Calculated properties

r2SCAN run on (001)-oriented Bi2O6S surface [C2/c], 3.9 Å thick film finished: electron affinity = 2.3 eV
r²SCAN+D3(BJ) run on AlGa3SSe3 [P63mc] finished: lattice constant a = 3.707 Å, lattice constant c = 32.01 Å
r2SCAN run on barium zirconium oxide (BaZrO3) [Imma], Ta_Zr center, 1/8 substitution (remark: doubtful) finished: net spin moment of the cell = 0.258 μB, largest spin moment on one atom = 0.040 μB
r²SCAN+rVV10 run on S3TaTeW [Cm], two-dimensional (2D) nanosheet, N = 2 layers finished: density of states within about 0.2 eV of the Fermi level = 0.498 states/eV per atom